First-principles data

Within GGA-PBEsol, Ga6NP2As3 (space group No. 156) is found to have a lowest optical phonon at the zone centre (negative if imaginary) of 40.71 cm⁻¹.
Within r2SCAN+rVV10, CdMnSe2 (space group No. 25) (remark: not the ground state) is found to have a hole mass (harmonic mean over directions) of 0.239 m_e and a largest spin moment on one atom of 4.510 μB.